formula, symmetry, case, functional, remark, ²⁷Al CQ [MHz], atomic spin population (Voronoi partitioning) [electrons]
wurtzite AlN, P63mc, "Sn on Al's site, charge 0, spin 1/2, about Cs symmetry, nucleus: Al with 4 N at 1.88 to 1.89 Å, 3.06 Å from the atom with the most spin, mean of 2 alike", r2SCAN on HSE06 geometries, this charge is never the stable one, -2.01, 0.001